First-principles data

According to PBE, TaNbO₅ in P1 (33% unlike-species pairs, P1 ordering) (remark: doubtful: the cells may differ in a second way, such as a distortion that only some of them made, so their differences needn't come from the stated change) has an energy relative to the Pm ordering of -8.806 meV/atom.
At the PET-MAD-S 1.6 (machine-learned potential) level, ordered Ga₀.₂₅Al₀.₇₅N in Cc shows an energy relative to the Pm ordering of -0.424 meV/atom.
At the PBE+D3(BJ) level, GaAlN2 in R3m (R3m order with 50% unlike pairs) (remark: doubtful: it includes the strain energy of another functional's geometry) shows an energy relative to the Pm ordering of 1.383 meV/atom.
According to LDA, ordered GeS₀.₂₅Se₀.₇₅ in Cc (remark: doubtful: it includes the strain energy of another functional's geometry) has an energy relative to the Pm ordering of -0.455 meV/atom.
At the Stillinger-Weber (force field) level, Cd2SSe in Cm shows an energy relative to the Pm ordering of 1.975 meV/atom.
At the r2SCAN level, Zr₂NbCN₂ in Cm (44% unlike-species pairs, Cm ordering) shows an energy relative to the Pm ordering of -8.546 meV/atom.
At the PET-OMat-S (machine-learned potential) level, ordered Mg₀.₂₅Cd₀.₇₅Te in Cm (46% unlike-species pairs, Cm ordering) shows an energy relative to the Pm ordering of -0.103 meV/atom.
At the PBE level, ordered In₀.₇₅Ga₀.₂₅P₀.₇₅As₀.₂₅ in Imm2 (42% unlike-species pairs, Imm2 ordering) shows an energy relative to the Pm ordering of 0.306 meV/atom.
At the rSCAN level, ordered Al₀.₂₅In₀.₂₅Ga₀.₅P₀.₇₅As₀.₂₅ in Ima2 (remark: doubtful: it includes the strain energy of another functional's geometry) shows an energy relative to the Pm ordering of -6.561 meV/atom.
According to SevenNet-0 (machine-learned potential), ordered Mg₀.₅Zn₀.₅O in Cm (ordered variant in P3m1) has an energy relative to the Pm ordering of -3.151 meV/atom.
According to SevenNet-l3i5 (machine-learned potential), TaSbO₅ in P1 (33% unlike-species pairs, P1 ordering) (remark: doubtful) has an energy relative to the Pm ordering of -18.97 meV/atom.
At the r2SCAN level, ordered Ga₀.₇₅Al₀.₂₅Sb in Cc (remark: doubtful: it includes the strain energy of another functional's geometry) shows an energy relative to the Pm ordering of -0.058 meV/atom.